Calculated properties

- reaction Ru(EtCp)(dmpd)* + O* → Ru(EtCp)* + CH3C(CH2)CHC(CH3)CH2O* on Ru(0001) precovered with 5.0 O per nm², 1.59 nm² cell, dmpd: 2,4-dimethylpentadienyl: rev-vdW-DF2 (remark: this method missed its lab check on clean surfaces' barriers; the path may rise further; only an estimate, as no saddle converged) activation energy E$_a$ (reference: reactants adsorbed separately) 2.79 eV
- amorphous indium gallium oxide with an atomic In:Ga ratio of 1:1, In atom (neighbours O at 2.02, 2.05, 2.09 and 2.18 Å; nearest metal Ga at 3.10 Å; 2.2 Å from the defect) at an O vacancy with one H 3.1 Å away (charge 0; as H on metal; the missing O was bonded to 1 In and 2 Ga; the metals nearest to the vacant site are Ga at 1.9 Å, Ga at 2.2 Å, In at 2.2 Å, Ga at 2.6 Å and Ga at 3.5 Å): LAK on r²SCAN geometries (remark: not checked against measurements; a learned potential made the glass; it may ionize in a larger cell; the isotropic part lacks core polarization; this form is never the stable one in HSE06) ¹¹⁵In hyperfine tensor average (A$_{xx}$ + A$_{yy}$ + A$_{zz}$)/3 448 MHz, principal ¹¹⁵In hyperfine coupling constant of least magnitude 425 MHz, intermediate-magnitude principal value of the ¹¹⁵In hyperfine tensor 427 MHz, ¹¹⁵In hyperfine interaction along the principal axis of strongest coupling 491 MHz
- CuI(110) surface, reaction Cu* + I* + CH4(g) → Cu vacancy + Cu(CH3)(g) + HI(g) at a top Cu atom (originally bonded to 3 I), 1.52 nm² surface cell: ωB97M-V//r²SCAN+rVV10 (remark: r2SCAN+rVV10 missed its lab check on which materials etch; includes a rearrangement of the surface; the vacancy's form may be peculiar to r2SCAN+rVV10) ΔE$_{rxn}$ per atom removed (overall reaction) 5.94 eV
- clean (101) face of TiO$_2$ in the anatase structure, O atom (bonded to N) of intact adsorbed N2O, at a coverage of 0.86/nm²: HSE06 ΔSCF on r²SCAN+rVV10 geometries (remark: less sure, as electrons probably drifted into a level that the hole pulls down) binding energy E$_b$ of the oxygen 1s level with respect to the vacuum level of the surface without adsorbates (calibrated to one measured line) 540.80 eV, O 1s BE shift from the substrate signal 5.16 eV
- acac release from adsorbed SiI$_2$OC(CH$_3$)(CHC(CH$_3$)(O)) to give adsorbed acac and adsorbed SiI$_2$ on Sc/Si-terminated ScSi(010) (axes c < a < b), acac: acetylacetonate: optB88-vdW//rev-vdW-DF2 (remark: the same calculation in rev-vdW-DF2 missed its lab check; only an estimate, as no saddle converged; a reactant or product has no intact minimum; further bonds break past the saddle) barrier height from the adsorbed reactant to the transition state 0.30 eV
- gas-phase dissociation Co(CO)2(NO)(SMe2) → Co(CO)(NO)(SMe2) + CO: r²SCAN-D4//ωB97X-D3(BJ) (remark: not checked against measurements) bond dissociation energy (BDE) at 0 K 1.78 eV
- HCOOH* → COOH* + H* on Cp-precovered Rh(111) (1.9 Cp/nm²), surface cell area 1.57 nm²: harmonic transition-state theory on r²SCAN+rVV10//rev-vdW-DF2 (remark: the same calculation in rev-vdW-DF2 missed its lab check on clean surfaces' barriers; the slab's lower magnetic state isn't used) log10 of the reverse rate constant in s⁻¹ at 300 °C, per site at unit coverages 1.6
- reaction Al(Cp)* → Al* + (Cp)* on Al/Ru-terminated RuAl(110): rev-vdW-DF2 TS Al···C distance (bond cleavage) 2.65 Å, transition-state imaginary-mode wavenumber with immobile slab atoms, sign dropped 238 cm⁻¹, Bader charge on the adsorbate in the transition state (net) 0.45 e, ZPE correction to E$_a$,fwd -0.04 eV
- amorphous indium gallium oxide with an atomic In:Ga ratio of 2:1, O atom (bonded to 2 In and 1 Ga; to 4 In without the defect; 2.20 Å from the defect) at interstitial H (charge -1; as a hydroxyl; nearest metals In at 2.5 Å, Ga at 2.7 Å, In at 2.8 Å, In at 2.8 Å and Ga at 2.9 Å): LAK on r²SCAN geometries (remark: such values missed their lab check; a learned potential made the glass; it may ionize in a larger cell; metals trap two of the electrons, and in HSE06 such forms are almost never as stable as charge +1; includes a lasting rearrangement of the glass) C_Q(¹⁷O) 3.15 MHz
- decomposition of adsorbed TaBr$_5$ to adsorbed TaBr$_4$ and adsorbed Br on aluminum-terminated Al$_3$Ta(110) with 17.2 preadsorbed aluminum atoms per square nanometer, surface cell area 1.4 nm²: rev-vdW-DF2 (remark: the saddle has no imaginary mode on a rigid slab) TS Ta···Br distance (bond cleavage) 3.46 Å, ZPE correction to E$_a$,fwd 0.00 eV
- Ti$_2$AlN in P6$_3$/mmc, Cl bound to the N vacancy, nearest neighbors of Cl: 6 Ti: r2SCAN Cl vibrational energy ħω (lowest of three modes, frozen host lattice) 46 meV, energy quantum of the second-highest of the three localised chlorine vibrations with the host held fixed 51 meV, highest vibrational mode energy ħω of Cl (host atoms fixed) 51 meV
- amorphous SiO$_2$ surface model (OH coverage = 4.1 nm⁻²), band of the symmetric Si-O stretch of O bonded to C and Si (mixed with the symmetric Si-O stretch of O bonded to two Si; one mode per cell) at the reacting site after the step O-H* + SiPh(OMe)3 → O-SiPh(OMe)2* + MeOH, cell area 1.5 nm²: rev-vdW-DF2 (remark: such values missed their lab check in r2SCAN+rVV10; one small patch, and a learned potential made the glass; the product may have lower forms) harmonic vibrational wavenumber ν̃ 755 cm⁻¹
- monoclinic HfO$_2$, Nb-Al pair (Nb$_\text{Hf}$–Al$_\text{Hf}$), energetically preferred configuration in each charge state: HSE06 (remark: not checked against measurements) relaxation volume (charge state -1, electron reservoir at the VBM) -6.0 Å3, relaxation volume ΔV$_{rel}$ of the -1 charge state, Fermi energy at the conduction band edge -6.0 Å3
- pristine AlN(10$\bar{1}$0), ordered monolayer of the thiol C12H10S (R-SH → RS* + H*, R = biphenyl-4-yl, H* on a surface anion), coverage 3.24 molecules nm⁻², 1 per surface cell: rev-vdW-DF2 mean number of adsorbate–substrate bonds 2 per molecule, average S–Al bond length (molecule–surface) 2.48 Å
- diamond-cubic Ge in Fd$\bar{3}$m, F-In pair (F$_\text{i}$–In$_\text{Ge}$), at the measured lattice, charge 0, C1 but nearly Cs symmetry, local vibrational mode: the highest of 2, mainly a stretch of Ge-F: RPBE (remark: the cell may be too small) harmonic vibrational frequency (64-site supercell, single k-point) 484 cm⁻¹
- amorphous indium zinc oxide with an atomic In:Zn ratio of 1:2, Zn atom (neighbours O at 1.99, 2.00 and 2.01 Å; H at 1.61 Å; nearest metal Zn at 3.05 Å; 1.61 Å from the defect) at interstitial H (charge -1; as H on metal; nearest metals Zn at 1.6 Å, Zn at 1.8 Å, Zn at 2.5 Å, In at 2.9 Å and Zn at 3.3 Å): LAK on r²SCAN geometries (remark: such values missed their lab check; a learned potential made the glass; usually not the lowest form at this charge; the sign means little, as η is near 1) ⁶⁷Zn quadrupole coupling C_Q (eQV_zz/h) 10.3 MHz, quadrupolar asymmetry parameter η$_Q$ 0.94
- gas-phase reaction Sn(NMe2)(OH)3 → Sn(NMe2)(OH)2 + OH: CCSD(T)//PBE0-D3(BJ) (remark: not checked against measurements; the program warned about an electronic state) reaction enthalpy for bond cleavage at 298 K 365.0 kJ mol⁻¹
- the reaction Ni(CO)4* → Ni(CO)3* + CO* on Ni/Si-terminated NiSi(111) precovered with 6.9 CO per nm², 1.16 nm² cell: optB88-vdW//rev-vdW-DF2 (remark: the same calculation in rev-vdW-DF2 missed its lab check on clean surfaces' barriers; the surface itself rearranges; the layer rearranges into a higher form than its reference, and a lower one may exist) barrier height from the adsorbed reactant to the transition state 0.50 eV, E$_{TS}$ − E(gas-phase reactant) -0.13 eV
- orthorhombic (Pca2_1) Hf$_{0.5}$Zr$_{0.5}$O$_2$(001) ferroelectric capacitor with Ti-terminated TiN(111) electrodes at zero bias, 8 cation planes thick, ordered alloy, rock-salt TiN strained to fit the film, abrupt single-domain model, polarization counted from cubic fluorite, with Pt in place of the metal of the electrode's first plane at its top interface, at the bottom electrode: LDA on r²SCAN+rVV10 geometries (remark: the same calculation in r2SCAN+rVV10 missed its lab check; an electrode reconstructed; includes any change in the interface's bonding) electron barrier change ΔΦ$_n$ upon polarization switching (away from the electrode minus toward it) 0.49 eV
- monoclinic HfO2(001) between Ti3AlC(001) electrodes, Hf atom (bonded to 4 O at 1.96 to 2.47 Å, 1 Cl at 2.95 Å, 1 Al at 2.99 Å and 1 Ti at 3.24 Å; bonded to the added Cl; 2.6 Å into the monoclinic HfO2(001) from the electrode's outer plane) at Cl on O's site (2.2 Å into the monoclinic HfO2(001) from the electrode's outer plane) in a stack: PBEsol ΔSCF on r²SCAN geometries (remark: atoms' shifts narrowly missed their lab check; one small model of the interface; the stack's own moments are left out; a final state screened by an electron from the metal, up to 1 eV under the poorly screened one; the oxide's binding energies are probably too high) offset of the solid's Fermi-referenced Hf 4f binding energy from the vacuum-referenced Hf 4f ionization energy of gaseous HfF$_4$ -8.85 eV
- α-Bi$_2$Se$_3$, substitutional K on the Bi site: DD-RSH-CAM (remark: spin-orbit coupling matters here, and is left out; this method missed its lab check) E(0/2-) - E$_{VBM}$ 0.14 eV, E$_{CBM}$ - E(0/2-) 0.61 eV
- amorphous Ta45N30O25, melt-quenched, atoms at rest: PBEsol + Kubo-Greenwood (remark: the same calculation in r2SCAN missed its lab check on glasses; the true value may be far higher, owing to localization; a learned potential made the glass) residual resistivity 502 μΩ-cm
- zinc-blende AlSb, substitutional Nb on the Al site: DD-RSH-CAM nearest-neighbour Nb–Sb distance, charge state +1 2.71 Å, off-center distance of the Nb dopant, charge state +1 0.14 Å, nearest-neighbour Nb–Sb distance, charge state 0 2.73 Å, off-center distance of the Nb dopant, charge state 0 0.10 Å, nearest-neighbour Nb–Al distance, charge state -1 2.85 Å, off-center distance of the Nb dopant, charge state -1 2.49 Å
- Pt adatom on bare TiC(100): r²SCAN+rVV10 (remark: this method missed its lab check on barriers) hopping barrier along the easiest diffusion direction 0.461 eV